r2SCAN gives CrFe3 in Fm-3m an unscreened Drude plasma frequency ħω_p of 4.09 eV, an energy of the lowest-lying plasmon of 7.23 eV, a −ε_1/ε_2 at 633 nm of 0.00, a solar absorptance α_s (opaque) of 39 %, a visible light transmission (VLT) through a 10 nm film of 17 % and an average interband dielectric loss factor ε″ over the 800–2500 nm band of 47.

r2SCAN predicts that Y2PdZn16 in R3m has an unscreened Drude plasma frequency ħω_p of 3.72 eV, a smallest eigenvalue of the unscreened plasma frequency tensor of 3.54 eV, an energy of the lowest-lying plasmon of 13.13 eV, a −ε_1/ε_2 at 633 nm of 0.16, a solar absorptance α_s (opaque) of 34 % and a visible light transmission (VLT) through a 10 nm film of 21 %.

r2SCAN+rVV10 predicts that Sr2CaPd3Sb4 in P-4m2 has an unscreened Drude plasma frequency ħω_p of 3.04 eV, a smallest eigenvalue of the unscreened plasma frequency tensor of 1.67 eV, an energy of the lowest-lying plasmon of 12.88 eV, a solar absorptance α_s (opaque) of 51 %, a visible light transmission (VLT) through a 10 nm film of 49 % and a spectral width of the indefinite-permittivity range of 0.00 eV.

r2SCAN gives Mg3Au4Ga2 in C2/m an unscreened Drude plasma frequency ħω_p of 6.78 eV, a smallest eigenvalue of the unscreened plasma frequency tensor of 6.61 eV, an energy of the lowest-lying plasmon of 9.87 eV, a −ε_1/ε_2 at 633 nm of 0.86, a solar absorptance α_s (opaque) of 25 % and a visible light transmission (VLT) through a 10 nm film of 21 %.